First-principles data

Task: estimate the r2SCAN meta-GGA result for Ru4Zr5Sc [P4/mmm].
Answer: real relative permittivity (n² − k²) at 633 nm 6.3 and imaginary part of the dielectric function at 633 nm 25

Q: What does r2SCAN meta-GGA give for ZnAu4Y2Ca [R-3m]?
A: The real relative permittivity (n² − k²) at 633 nm is -7.3 and the imaginary part of the dielectric function at 633 nm is 11.

Task: estimate the r2SCAN meta-GGA result for Nb8C3N2 [C2/m].
Answer: real relative permittivity (n² − k²) at 633 nm 4.7 and imaginary part of the dielectric function at 633 nm 22

Q: What does r2SCAN meta-GGA give for ZnZr2Sc [Cm]?
A: The real relative permittivity (n² − k²) at 633 nm is -0.86 and the imaginary part of the dielectric function at 633 nm is 22.

Q: What does r2SCAN meta-GGA give for ScRhIrAl [F-43m]?
A: The real relative permittivity (n² − k²) at 633 nm is -6.2 and the imaginary part of the dielectric function at 633 nm is 17.

Task: estimate the r2SCAN meta-GGA result for Ir5Nb4Zr [P4/mmm].
Answer: real relative permittivity (n² − k²) at 633 nm 15 and imaginary part of the dielectric function at 633 nm 24

Task: estimate the r2SCAN meta-GGA result for MgZn13 [Fm-3c].
Answer: real relative permittivity (n² − k²) at 633 nm -28 and imaginary part of the dielectric function at 633 nm 55

Q: What does r2SCAN meta-GGA give for BaIr2B2 [Fddd]?
A: The real relative permittivity (n² − k²) at 633 nm is 11 and the imaginary part of the dielectric function at 633 nm is 11.

Q: What does r2SCAN meta-GGA give for AgPt2Mg6 [P-3m1]?
A: The real relative permittivity (n² − k²) at 633 nm is -8.9 and the imaginary part of the dielectric function at 633 nm is 13.

Task: estimate the r2SCAN meta-GGA result for AgIrLa2 [P21/m].
Answer: real relative permittivity (n² − k²) at 633 nm 3.5 and imaginary part of the dielectric function at 633 nm 17

Task: estimate the r2SCAN meta-GGA result for Ni3Sb2Te2 [C2/m].
Answer: real relative permittivity (n² − k²) at 633 nm -9.3 and imaginary part of the dielectric function at 633 nm 18

Q: What does r2SCAN meta-GGA give for Ga2NiCo [Cmcm]?
A: The real relative permittivity (n² − k²) at 633 nm is 0.76 and the imaginary part of the dielectric function at 633 nm is 11.

Task: estimate the r2SCAN meta-GGA result for Sr2CaMg6 [P6/mmm].
Answer: real relative permittivity (n² − k²) at 633 nm -9.6 and imaginary part of the dielectric function at 633 nm 7.7

Task: estimate the r2SCAN meta-GGA result for W7V [R-3m].
Answer: real relative permittivity (n² − k²) at 633 nm -0.83 and imaginary part of the dielectric function at 633 nm 26

Q: What does r2SCAN meta-GGA give for ZnNi6W [P4/mmm]?
A: The real relative permittivity (n² − k²) at 633 nm is -8.7 and the imaginary part of the dielectric function at 633 nm is 38.

Task: estimate the r2SCAN meta-GGA result for Fe3Sb [Fm-3m].
Answer: real relative permittivity (n² − k²) at 633 nm -5.0 and imaginary part of the dielectric function at 633 nm 23